Simulation summary

Compound	Space group	Case	Method	Remark	Result
MoO2Cl2 on fluorinated bixbyite Y2O3(111) (3.1 bridging F/nm²)	-	adsorbed as the whole molecule, 0.52 per square nanometre	r²SCAN+rVV10	at best metastable, as a reacted form is lower in r2SCAN+rVV10	shortest bond length between an Cl atom of the adsorbate and an Y atom of the surface 2.82 angstrom; shortest bond length between an O atom of the adsorbate and an Y atom of the surface 2.39 angstrom; shortest bond length between an Mo atom of the adsorbate and an O atom of the surface 1.91 angstrom; largest Δr(Mo–Cl) upon adsorption 0.197 angstrom; largest Δr(Mo–O) upon adsorption 0.049 angstrom
cubic Al3Li	No. 221	Cl interstitial defect (Cl_i)	DFT (r2SCAN)	not checked against measurements; a host atom left its site as it relaxed	defect formation energy relative to the lowest-energy Cl site at the Al-rich limit where a native defect becomes spontaneous 1.49 eV; defect formation energy relative to the lowest-energy Cl site at the Li-rich limit where a native defect becomes spontaneous 1.62 eV; formation energy relative to the most stable Cl site, at the midpoint of the chemical potential range 1.56 eV
a free-standing (110) film of 8 cation layers cut from monoclinic (P21/c) HfO2	-	with 1 × (O replaced by 2 F) on each face per 38 Å² cell	r²SCAN+rVV10	not checked against measurements; the k-mesh can miss a band edge	electron affinity from the bulk CBM, averaged over both surfaces 3.92 eV
α-cristobalite SiO2(101) with single silanols (one OH per surface Si) at 4.9 per nm²	-	reaction O-Si(nPr)Cl2* + H → O-Si(nPr)Cl* + HCl (ligand's removal by a hydrogen atom; following O-H* + Si(nPr)Cl3 → O-Si(nPr)Cl2* + HCl; the grafted Si is bonded to one O of the surface), cell cross-section 1.63 nm² parallel to the surface	RPBE//r²SCAN+rVV10	not checked against measurements	adsorption energy before reaction (negative if bound) 0.04 eV; reaction energy from separated reactants to separated products -0.04 eV; reaction energy from separated reactants to adsorbed products, before desorption -0.06 eV; desorption energy of the volatile product 0.03 eV
amorphous Al2O3 with 7.2 OH per nm²	-	reaction O-[C6H15Si]* + MoO2Cl2 → O-MoOCl2(O[C6H15Si])* at a full inhibitor layer of butyl(dimethylamino)dimethylsilane (bound by SiMe2(nBu)(NMe2) + H* → SiC6H15* + C2H7N; 2.7 per nm²), 1.11 nm² cell	ωB97M-V//r²SCAN+rVV10	not checked against measurements; one patch of a glass that a learned potential made; the slab has a lower form	energy of the adsorbed products relative to the separated reactants -0.62 eV
Σ = 3 (771)/(113) asymmetrical tilt boundary about [1-10] in silicon with the diamond cubic structure	-	-	DFT (PBEsol)	not checked against measurements; may not be converged	ideal work of separation 2.69 J/m2
atomic chlorine on the bare Ti(0001) surface	-	surface concentration 0.84E14 cm-2	RPBE	the same calculation in r2SCAN+rVV10 missed its lab check; the slab's magnetism is unchecked	binding energy to the surface (negative if bound) -4.62 eV; E_ads (vs. ½ Cl2) -3.32 eV
amorphous In-Zn oxide (In:Zn = 1:1)	-	Zn atom (neighbours O at 1.98, 1.98, 2.00 and 2.04 Å; nearest metal Zn at 2.85 Å), defect-free, quenched sample 3	DFT (r2SCAN)	not checked against measurements; a learned potential made the glass	initial-state chemical shift of the Zn 1s binding energy from its mean in the defect-free film 0.03 eV
RuAl	Pm-3m	H trapped at a vacancy of Al, H next to 1 Ru and 1 Al, one Ru atom moved from its own site to a site of Al	DFT (r2SCAN)	-	q_Bader(H) -0.44 e; volume of the H atom's Bader basin 5.6 Å3
amorphous indium zinc oxide with an atomic In:Zn ratio of 5:1	-	In atom (bonded to 5 O; 3.91 Å from the defect) at interstitial H (charge +1; as a hydroxyl; nearest metals Zn at 2.2 Å, In at 2.5 Å, In at 2.5 Å, Zn at 2.7 Å and In at 2.8 Å)	DFT (r2SCAN)	such values missed their lab check, which had only other elements; a learned potential made the glass	¹¹⁵In NMR quadrupolar coupling parameter C_Q -186 MHz; quadrupolar asymmetry parameter ηQ 0.63
the reaction Mo(CH3NCH2)* → Mo* + CH3NCH2* on Mo(111)	-	-	rev-vdW-DF2	-	Mo-N bond length in the transition state (breaking bond) 2.76 angstrom; TS imaginary mode frequency with a frozen slab (absolute value) 107 cm⁻¹; net Bader charge on the adsorbate in the activated complex -0.71 e; ZPE(TS) − ZPE(reactant state) 0.00 eV
4H-SiC	-	Pt substitutional on Si (PtSi), polytype 4H, Si h-site, defect charge -1, spin 2S = 3	DFT (r2SCAN)	-	on-site force constant of Pt along the softest direction 14.8 eV/Å²; on-site force constant of Pt along the intermediate principal axis 14.8 eV/Å²; on-site force constant of Pt along the stiffest direction 15.0 eV/Å²
gas-phase dissociative ionization e⁻ + InMe3(NH3) → InMe2(NH3)⁺ + CH3 + 2 e⁻	-	-	PBE0-D3(BJ)//ωB97X-D3(BJ)	not checked against measurements	thermodynamic energy threshold E_thr at 0 K 7.74 eV
Dy-doped polar orthorhombic Hf0.5Zr0.5O2 (Pca2₁) with Dy on 18.8% of cation sites and charge-compensating vacancies on 4.69% of O sites	-	cell and ions relaxed to zero stress, single Hf13Zr13Dy6O61 SQS cell, single-domain state, 1 along the long axis, 3 along P measured from the fluorite phase	DFT (PBEsol)	not checked against measurements; the polar phase is strongly distorted; a more distorted form of the stress-free polar phase is lower; functionals disagree widely	e33 -0.31 C/m²
CuI (110)	-	reaction Cu(CO)2* + I* → Cu vacancy + CuI(CO)2(g) at a top Cu atom (originally bonded to 3 I), simulation cell with a 1.52 nm² cross-section parallel to the surface	RPBE//r²SCAN+rVV10	not checked against measurements; a state may be metastable; includes a rearrangement of the surface; the vacancy's form may be peculiar to r2SCAN+rVV10	desorption energy of the volatile etch product 0.16 eV
SiBr3CH3* → SiBr2CH3* + Br* on the Si-terminated tetragonal MoSi2(112) surface	-	-	harmonic transition-state theory on r²SCAN+rVV10//rev-vdW-DF2	the same calculation in rev-vdW-DF2 missed its lab check on barriers	log10 of the forward rate constant in s⁻¹ at 200 °C 5.2; log10 of the forward rate constant in s⁻¹ at 300 °C 6.5; log10 of the forward rate constant in s⁻¹ at 400 °C 7.4; log10 of the reverse rate coefficient in s⁻¹ per surface site at 300 °C, for unit coverages of the reacting species -7.1; reactive sticking coefficient at 300 °C (log10) -5.9
wurtzite AlN	P63mc	Ca on Al's site	r²SCAN with HSE06 band edges + a polaron self-interaction correction	the host's gap may be too narrow; this method missed its lab check	acceptor level (0/-) above Ev 1.43 eV; acceptor level (0/-) below Ec 4.17 eV
β-Si3N4	-	Ti substitutional on Si (TiSi), charge -1, spin 1/2, about Cs symmetry, nucleus: Ti with 4 N at 1.93 to 1.99 Å, part of the defect and with the most spin	PBEsol on HSE06 geometries	transition-metal guests' couplings missed their lab check; much of the isotropic part may be the PAW potential's error; the orbital term is left out, and may be large	isotropic HFCC of titanium-47 23.5 MHz
clean TiSi2(001) with the C54 structure	-	reaction H2 → H* + H*, 1.57 nm² surface unit cell, gas-phase pressure of 10 Pa	transition-state theory on r²SCAN+rVV10	this method missed its lab check on barriers; assumes that the H is carried off; the slab has a lower form	log10 of the net rate per site in s⁻¹ at 150 °C, ignoring competing reactions 3.7; log10 of the net rate per site in s⁻¹ at 250 °C, ignoring competing reactions 3.5; log10 of the net rate per site in s⁻¹ at 350 °C, ignoring competing reactions 3.4; log10 of the net rate per site in s⁻¹ at 450 °C, ignoring competing reactions 3.3
HCN* on the Si-terminated RhSi(011) surface (MnP structure type, axes b < a < c)	-	-	detailed balance with unit sticking on r²SCAN+rVV10//rev-vdW-DF2	the same calculation in rev-vdW-DF2 missed its lab check on binding energies	log10 of the desorption rate constant in s⁻¹ at 200 °C 4.8; log10 of the desorption rate constant in s⁻¹ at 300 °C 6.9; log10 of the desorption rate constant in s⁻¹ at 400 °C 8.3
tetragonal PbTiO3	P4mm	P on Pb's site, with the pure elements as reservoirs	rev-vdW-DF2 with HSE06 band edges	not checked against measurements	formation energy for EF in the middle of the band gap 0.66 eV; equilibrium charge state for a mid-gap Fermi level 1 e
Lu-doped rocksalt Ga0.75Sc0.25N with 12.5% of the cation sites substituted	-	relaxed lattice parameters and positions (zero stress), one Ga30Sc12Lu6N48 SQS, no configurational averaging	DFT (PBEsol)	not checked against measurements	lattice constant a 4.368 angstrom
amorphous 1:3:2 indium-gallium-zinc oxide	-	Zn atom (bonded to 4 O at 1.90 to 2.07 Å), quenched structure 2, no defects	LAK on r²SCAN geometries	such values missed their lab check; a learned potential made the glass	⁶⁷Zn C_Q -22.0 MHz
rutile TiO2	P42/mnm	vacancy of Ti, charge 0, spin 1, about C1 symmetry, nucleus: O with 2 Ti at 1.80 Å, 2.49 Å from the atom with the most spin	PBEsol on HSE06 geometries	the state is in doubt	isotropic part of the ¹⁷O hyperfine tensor -1.05 MHz; A_dip(¹⁷O) (A∥ = A_iso + 2A_dip) -1.60 MHz; ¹⁷O quadrupole coupling constant -0.80 MHz; ∫(ρ↑ − ρ↓) dV over the atom's Voronoi cell 0.019 electrons
gas-phase dissociative electron attachment e⁻ + SeMe(NHMe) → SeMe⁻ + NHMe	-	-	B2GP-PLYP-D3(BJ)//ωB97X-D3(BJ)	not checked against measurements	thermodynamic energy threshold E_thr at 0 K 0.53 eV
scission of surface-bound H2 to 2 surface-bound H atoms on the Hf/N termination of HfN(100)	-	-	RPBE//rev-vdW-DF2	not checked against measurements; the program warned about an electronic state	ΔE of reaction with adsorbates at infinite separation -0.76 eV
reaction MoOI2(g) → MoOI(g) + I(g)	-	-	r²SCAN-D4//ωB97X-D3(BJ)	not checked against measurements	BDE at 0 K 3.17 eV
the gas-phase ion-pair formation e⁻ + CF3CH=CF2 → CF3CCF2⁺ (rearranged) + H⁻ + e⁻	-	parent molecule: 1,1,3,3,3-pentafluoropropene	ωB97M-V//ωB97X-D3(BJ)	not checked against measurements	thermodynamic energy threshold E_thr at 0 K 11.94 eV
cubic Au	No. 225	freestanding (111) thin film (t = 4.05 nm), 17-layer slab at 300 K, current in the [10-1] direction, from site projections within atomic spheres	DFT (r2SCAN)	-	fraction of the ballistic conductance carried by layer 13 from the top 5.8 %; fraction of the ballistic conductance carried by layer 14 from the top 5.8 %; fraction of the ballistic conductance carried by layer 15 from the top 5.8 %; fraction of the ballistic conductance carried by layer 16 from the top 5.8 %; fraction of the ballistic conductance carried by layer 17 from the top 6.3 %
B20 PtAl	-	-	DFT (r2SCAN)	not checked against measurements	λ 0.141; transport lambda from the Eliashberg transport spectral function, 2∫α²_trF(ω)/ω dω 0.145; logarithmic average phonon frequency ω_log 14.3 meV
first transition state in the aqueous cleavage of the Si-Si bond of Si(OH)3-SiH3 (a cluster model of silicon) by water	-	3 further explicit waters, in pure water, associative path; at this point: Si-O forms	B3LYP-D4/C-PCM	-	Si–Si(leaving group) distance 2.342 angstrom; magnitude of the unstable-mode frequency 104 cm⁻¹; interatomic distance r(Si-O) for the developing bond 2.246 angstrom; angle between the incoming and leaving groups at the reaction center 83 deg
Cl segregated to the coincidence interface between Ru(0001) and Si-terminated 3C-SiC(111)	-	1 solute per 0.76 nm², 4:3 surface unit cell match, twist angle 30°, SiC strain 1.4% and 1.4%	RPBE	the same calculation in r2SCAN missed its lab check; an idealized interface, with no sites tried inside the SiC	Rice-Wang strengthening energy per solute atom (positive = strengthening, negative = embrittling), solute remaining on the Ru surface -4.21 eV